First-principles data

According to PET-MAD-S 1.6 (machine-learned potential), BaSrTi2O6 (BST 50/50) (space group Amm2) (biaxially strained by +1.5% in the (001) plane) has an energy relative to the unstrained cell of 5.112 meV/atom and a mean in-plane stress, positive in tension of 4.313 GPa.

According to PET-OMat-S (machine-learned potential), GeBi2S4 (space group I-4m2) has a formation energy of -0.21 eV/atom.